When ZrNiAl-type SnPdLa (+4.5% [11-20] uniaxial strain) is calculated with CHGNet 0.3.0 (machine-learned potential) (remark: without LO-TO splitting), the highest optical phonon frequency at Γ is 105 1/cm.
When AuAgBeGeS₄ (space group I-4) is calculated with DFT-HSE06, the lowest zone-center optical phonon frequency (negative if imaginary) is -38.47 1/cm.
When SnBaLiNaO₄ (space group I-4) is calculated with DFT-PBEsol, the formation enthalpy is -2.02 eV/atom.
When SnSi₅ (space group I-4m2) (+3% [001] uniaxial strain) is calculated with GW (G0W0 from HSE06), the calculated energy band gap is 0.84 eV.
When HfZrGeN (space group P-6m2) (on the lattice of HfZrSnN) is calculated with LAK, the calculated energy band gap is 0.00 eV.
We ran DFT-r2SCAN on SnCaBa₂SeS₃ (space group Pm) (remark: doubtful: the cell and its end members may not have kept one structure) and found that its mixing energy relative to Ba₂CaSnSe₄ and Ba₂CaSnS₄ in the P2/m structure is 5.891 meV/atom.
We ran DFT-r2SCAN on AlIn₂N₃ (space group P-3m1) (-2.4% (0001) biaxial strain) and found that its strain energy Es is 21.19 meV/atom and its mean biaxial stress (tension positive) is -12.86 GPa.
When GaCo₄Y (space group F-43m) is calculated with DFT-r2SCAN, the formation enthalpy is -0.13 eV/atom.